{"formula": "Zr2PdP3", "sg": "P-4m2", "xc": "HSE", "DOS within ~0.2 eV of EF [states/eV per atom]": 0.248}
{"formula": "PtNi₂Co₃", "sg": "P4/mmm", "case": "lattice fixed to that of PtNi₂Al₃", "xc": "GGA-PBEsol", "DOS within ~0.2 eV of EF [states/eV per atom]": 1.660, "spin polarization near the Fermi level [%]": -80.64, "highest spin moment of any atom [μB]": 1.939}
{"formula": "Ba₄Pt", "sg": "P2/m", "xc": "rev-vdW-DF2", "DOS within ~0.2 eV of EF [states/eV per atom]": 0.676}
{"formula": "RuPtRhAl3", "sg": "Amm2", "xc": "r²SCAN", "DOS within ~0.2 eV of EF [states/eV per atom]": 0.357, "ħω_p (directional average) [eV]": 3.573, "product of resistivity and electron mean free path, averaged over directions [10⁻¹⁶ Ω m²]": 18.88}